First-principles data

[r²SCAN] Ba3Mn4Hg2As4 [I4/mmm]: net magnetic moment μ = 0.0 Bohr magnetons per atom